a film of crystalline Zr$_{3}$MoC$_{4}$ on hafnium oxide, with 2 O/nm² at the interface was studied in r2SCAN (remark: a learned potential made the glass; this method failed its lab check), where its effective work function equals 3.631 eV.

amorphous Si0.7Y0.3O1.85 on 4H-SiC was studied in r2SCAN with hybrid band edges (remark: a learned potential made the glass; this method failed a lab check: barrier for electrons), where its electron barrier equals 1.962 eV.

titanium diantimonide (110) grown on silica(101) [P4$_{1}$2$_{1}$2] was studied in r2SCAN+rVV10, where its shortest distance across equals 2.00 Å and its interface dipole equals -2.14 eV.

Pnma SrZrO3(010) on Fm-3m Au(100) was studied in r2SCAN+rVV10 (remark: this method missed its lab check), where its static permittivity of the film's bulk crystal along the normal equals 36.0 and its electronic permittivity of the film's bulk crystal along the normal equals 4.25.

Within r2SCAN+rVV10 with HSE06 band edges, the diplatinum silicide (112)/tungsten trioxide (001) interface (remark: this method failed a lab check: a barrier's change between two metals on one substrate) is found to have an electron barrier of -0.52 eV and a hole barrier of 2.19 eV.

Pmmn Ag3Sn(001) on I-42d CuBSe2(110) was studied in r2SCAN+rVV10 (remark: this method failed a lab check: work of separation), where its work of separation equals 0.56 J/m².

a film of IrV on hafnium silicate was studied in r2SCAN (remark: a learned potential made the glass; this method failed a lab check: effective work function on HfO₂), where its effective work function equals 4.507 eV.

Within r2SCAN with hybrid band edges, Mg$_{0.6}$Lu$_{0.4}$O$_{1.2}$ on a 4H-SiC substrate (remark: a learned potential made the glass) is found to have a hole barrier of 2.563 eV.

PtAl(110) grown on bismuth diselenide (100) was studied in r2SCAN+rVV10, where its shortest distance across equals 2.43 Å and its interface dipole equals -0.12 eV.

4H-SiC(000$\bar{1}$) with a dirhodium phosphide overlayer was studied in r2SCAN, where its interface energy equals 1.42 J/m².

Within r2SCAN with HSE06 band edges, H-terminated diamond(110) with a Mo$_{3}$S$_{4}$ overlayer (remark: this method failed its lab check) is found to have an electron barrier of 4.94 eV and a hole barrier of 0.36 eV.

lanthanum zirconate (110) grown on ruthenium aluminide (110) was studied in r2SCAN+rVV10 (remark: this method missed its lab check), where its static permittivity of the film along the normal equals 28.1.

silicon(001) with a strontium monosilicide overlayer, with interfacial In was studied in r2SCAN, where its interface energy equals 0.41 J/m².

a film of W$_{3}$Sc on hafnium oxide was studied in r2SCAN with HSE06 band edges (remark: a learned potential made the glass; doubtful), where its hole barrier equals 4.306 eV.

Within r2SCAN, Se_Ge or Se_Si at the Ge/Si$_{0.25}$Ge$_{0.75}$(001) heterointerface (impurity sheet density 0.79×10¹⁴ cm⁻²) (remark: the alloy is an ordered stand-in) is found to have a segregation energy (from the interior of Si0.25Ge0.75) of 0.00 eV and a segregation energy (from the interior of Ge) of -0.05 eV.

ruthenium aluminide (100) grown on zinc antimonate (100) was studied in r2SCAN+rVV10, where its shortest distance across equals 1.86 Å and its interface dipole equals -1.73 eV.

Ti$_{2}$GaC(0001) grown on zinc phosphide (100) was studied in r2SCAN+rVV10, where its shortest distance across equals 2.47 Å and its interface dipole equals 0.02 eV.

Within a dielectric-dependent hybrid + spin-orbit coupling, PbSn0.25Ti0.75O3/KTaO3 on KTaO3(001) is found to have a hole barrier from the first layer into the second of 0.939 eV, a calculated first layer's gap of 2.584 eV and a calculated second layer's gap of 3.775 eV.

Within r2SCAN, InGaP$_{2}$(110) with a dinickel germanide overlayer is found to have an interface energy of 0.84 J/m².

the Nb$_{3}$Pt(111)/CaMg$_{2}$As$_{2}$(0001) interface was studied in r2SCAN+rVV10 with HSE06 band edges (remark: this method failed a lab check: a barrier's change between two metals on one substrate), where its electron barrier equals 1.00 eV and its hole barrier equals 0.84 eV.

NbAu$_{2}$(11$\bar{2}$0) grown on tetraindium triselenide (010) was studied in r2SCAN+rVV10 (remark: this method failed a lab check: work of separation), where its work of separation equals 0.95 J/m².

P42/mnm IrO2(110) on Fm-3m K2PtCl6(100) was studied in r2SCAN+rVV10, where its shortest distance across equals 2.30 Å and its interface dipole equals 1.80 eV.

a film of ZrGeTe$_{4}$(010) on copper niobium selenide (110) was studied in r2SCAN+rVV10 with HSE06 band edges, where its valence offset (film less substrate) equals 0.43 eV and its conduction offset (film less substrate) equals -1.08 eV.

a film of crystalline W$_{3}$HfC$_{4}$ on hafnium oxide, with 2 O/nm² at the interface was studied in r2SCAN (remark: a learned potential made the glass), where its work function of the parted electrode equals 5.471 eV and its unrelaxed work of separation equals 3.432 J/m².